At the Boltzmann equation in r²SCAN level, sodalite-type Al₆Ca₄O₁₂Te shows a mean relative phonon linewidth at 300 K (BTE, r2SCAN) of 2.89 %. At the DFT-HSE06 level, Mg₂CdZnSe₄ (magnesium cadmium zinc selenide) in I4̄2m, No. 121 shows a calculated Eg of 2.7 eV. According to DFT-r2SCAN, Pd2Ag2Zn in I4/mmm has a bandwidth of hyperbolic dispersion of 0.00 eV, a chroma C* of 6.3, a lightness L* of 82, a color coordinate a* of -3, a b* of 6 and a lowest of the three principal plasma energies of 6.91 eV. According to DFT-r2SCAN, Cd₅OSe₄ in I4̄m2, No. 119 has a lattice contribution to the thermal conductivity at 300 K, maximized over direction (Boltzmann equation, r2SCAN functional) of 3.12 W/(m·K). According to DFT-r2SCAN, pyrochlore Ni₂Hg₂OF₆ has a shear modulus μ of 34 GPa and an E of 92 GPa. At the DFT-r2SCAN level, Rb2ZnCl4 in Pnma shows a net magnetization of 0.0 μ_B/atom. At the DFT-HSE06 level, MgCd7O8 in Fm-3m shows a cell volume per atom of 13 Å^3/atom. According to DFT-r2SCAN, orthorhombic Ta₃N₅ has a r2SCAN high-frequency relative permittivity of 9.38.